freestanding (101)-oriented ZrO2 thin film 8 cation layers thick, cut from the ferroelectric orthorhombic Pca2_1 phase, polar axis along c, N substituted for O on the positive face and F for O on the negative face, 1 of each per 37 Å² cell / one-shot HSE06 on r²SCAN+rVV10 orbitals and geometries (remark: not checked against measurements) / surface energy σ (mean of both faces, relative to the crystal and free HF and NH3 and H2O at 0 K): 1.7 J m⁻² / energy relative to the bulk monoclinic (P21/c) phase and free HF and NH3 and H2O at 0 K: 541.7 meV per cation / relative energy of the parent bulk polymorph, referenced to bulk monoclinic P21/c: 62.4 meV per cation / energy change from the bare film (per pair of charges put on the faces, taking up HF and NH3 and giving off H2O, negative if favorable): -0.570 eV / ΔIP vs. bare film (bulk VBM reference, mean of both surfaces): 0.16 eV
M-phase (P21/c) Hf0.5Zr0.5O2 (011) film with 7 layers of metal ions and vacuum on both sides, alternating Hf and Zr planes, bare surfaces / PBEsol in Quantum ESPRESSO on r²SCAN+rVV10 geometries (remark: not checked against measurements) / surface energy σ (mean of both faces): 1.7 J m⁻²
a free-standing (100) film of 8 cation layers cut from tetragonal (P42/nmc) HfO2, indexed on a 3.6 × 3.6 × 5.2 Å cell, with 3 HF taken up on each face per 37 Å² cell / PBEsol on r²SCAN+rVV10 geometries (remark: not checked against measurements; it may have no barrier to the lower form; only metastable) / surface energy σ (mean of both faces, relative to the crystal and free HF at 0 K): -0.8 J m⁻² / E − E_ref (ref.: bulk monoclinic P21/c with isolated HF at 0 K): -85.5 meV per cation